Within MS1, Sr2TaNbN2O4 (space group P4cc) (remark: doubtful: it includes the strain energy of another functional's geometry) is found to have a total energy with respect to the I4-ordered phase of -0.908 meV/atom. InGeP (space group P3m1) (+0.75% biaxial strain in the (0001) plane) was studied in B1WC, where its calculated band gap equals 0.7 eV. wurtzite gallium(III) phosphide (space group P63mc) (under 2 GPa) was studied in SCAN+rVV10, where its harmonic mean of the directional hole effective masses equals 0.282 m0. When GaP (F-43m) at ambient pressure is measured, the hole mass is 0.5 m_e (mean value). Hf2VS5Te (space group P3m1) was studied in r2SCAN+rVV10, where its density of states within about 0.2 eV of the Fermi energy equals 0.336 states/eV per atom, its spin polarization near the Fermi level equals 78.60 % and its largest on-site spin moment equals 1.418 Bohr magnetons. Within r2SCAN+D3(BJ), MgTi4Ag2Zn (space group R-3m) is found to have a net spin moment of 0.3 μB per atom. zinc peroxide (ZnO2) (space group I41/amd) was studied in DFT (r2SCAN), where its mean atomic volume equals 12 Å3/atom. GdPdGa (space group P-62m) was studied in DFT (PBEsol), where its D_calc equals 9.526 g cm⁻³, its ⟨d_NN⟩ equals 2.757 Å, its unit cell dimension a equals 7.147 Å, its cell length c equals 3.941 Å and its average nearest-neighbor distance at the 12-coordinate Ga site equals 3.007 Å. Sr3TiFe2O9 (space group P4/mmm) (ε_[110] = +0.8%, uniaxial) was studied in DFT (r2SCAN), where its mean atomic volume equals 12 Å3/atom. Within HSEsol, Pd10SeS7 (space group P1) is found to have a calculated band gap of 0.0 eV. Within WC, RuGaF6 (space group R-3) is found to have a net spin moment of 0.1 μB per atom. Within MACE-MPA-0 (machine-learned potential), Sc4ZrNi5 (space group P4/mmm) (remark: without LO-TO splitting) is found to have a highest optical phonon frequency at Γ of 230 1/cm. Within hybrid DFT (HSE06), Ba3GeO (space group Pm-3m) is found to have a wavenumber of the lowest-lying optical phonon at the Brillouin zone centre (negative if imaginary) of 28.11 1/cm. beta-molybdenum diboride (space group R-3m) was studied in DFT (PBEsol), where its density of states within about 0.2 eV of the Fermi energy equals 0.308 states/eV per atom. Within optPBE-vdW, LuAlH6 (space group R-3m) (under 4 GPa) is found to have an electron effective mass of 0.29 m0. MnMoS4Cl (space group P4/nmm) was studied in rVV10, where its D_calc equals 2.989 g cm⁻³, its ⟨d_NN⟩ equals 2.219 Å, its unit cell dimension a equals 8.030 Å, its cell length c equals 5.420 Å and its average nearest-neighbor distance at the 5-coordinate Mn site equals 2.351 Å. Within HSE06+D3(BJ), W3ZrS6Te2 (space group Imm2) (uniaxially strained by +2% along [001], zero transverse strain) is found to have a calculated band gap of 0.0 eV.